Calculated properties

At the DFT (PBEsol) level, Au2CdSe2SiTe2 (space group C2) shows a hole mass (harmonic mean over directions) of 0.194 m_e, a shear modulus (Hill average) of 12.13 GPa, a Young's modulus (Hill average) of 32.40 GPa, a Poisson's ratio (Hill average) of 0.336 and a longitudinal speed of sound in a polycrystal of 2.548 km/s.
According to DFT (PBEsol), Ba2CaSe3 (space group P-3m1) has a hole mass (harmonic mean over directions) of 0.458 m_e, a shear modulus (Hill average) of 24.77 GPa, a Young's modulus (Hill average) of 62.45 GPa, an elastic constant C11 of 72.38 GPa and an elastic constant C12 of 24.69 GPa.
According to DFT (PBEsol), CaLiLuS3 (space group C2/m) has a hole mass (harmonic mean over directions) of 0.572 m_e, a shear modulus (Hill average) of 39.64 GPa, a Young's modulus (Hill average) of 98.48 GPa, a Poisson's ratio (Hill average) of 0.242 and a longitudinal speed of sound in a polycrystal of 5.119 km/s.
At the rVV10 level, I4LiY (space group C2/m) shows a hole mass (harmonic mean over directions) of 0.765 m_e, a shear modulus (Hill average) of 8.81 GPa, a Young's modulus (Hill average) of 22.49 GPa and a Poisson's ratio (Hill average) of 0.276.
According to HISS+SOC, CaB2O4 (space group Cccm) (remark: doubtful) has a hole mass (harmonic mean over directions) of 1.260 m_e.
According to r2SCAN+D4, Au2BiCsK3Sb (space group Pm) (remark: doubtful) has a hole mass (harmonic mean over directions) of 2.237 m_e.
At the r2SCAN meta-GGA level, Pb3S5Zn2 (space group R-3m) shows a hole mass (harmonic mean over directions) of 0.277 m_e.
According to r2SCAN meta-GGA, CsCu2S4V (space group Ama2) has a hole mass (harmonic mean over directions) of 1.511 m_e and a highest zone-centre vibration of the computed cell of 482.6 cm⁻¹.
At the r2SCAN-L level, Al2O7Si2 (space group C2/m) (remark: doubtful) shows a hole mass (harmonic mean over directions) of 2.044 m_e.
According to optB88-vdW, Cl6CsInKLu (space group R3) (remark: doubtful) has a hole mass (harmonic mean over directions) of 1.067 m_e.
According to DFT (PBEsol), Ag2HgSiS2Se2 (space group C2) (remark: doubtful: the gap is so narrow that the bands may be inverted) has a hole mass (harmonic mean over directions) of 0.917 m_e.
According to MS1, Li2CdCl2Br2 (space group Cmmm) (remark: doubtful) has a hole mass (harmonic mean over directions) of 0.842 m_e.
According to MGGAC, Al5In2Sb7 (space group R3m) has a hole mass (harmonic mean over directions) of 0.291 m_e.
According to SCAN+rVV10, half-Heusler AsIrTi (space group F-43m) has a hole mass (harmonic mean over directions) of 0.372 m_e.
At the r2SCAN meta-GGA level, InAl4P5 (space group Imm2) shows a hole mass (harmonic mean over directions) of 0.467 m_e.
At the r2SCAN meta-GGA level, CsKBe2Br6 (space group Cm) shows a hole mass (harmonic mean over directions) of 2.003 m_e, a highest zone-centre vibration of the computed cell of 541.1 cm⁻¹ and an energy of mixing from CsBeBr3 and KBeBr3 in the Cmc21 structure of 2.099 meV/atom.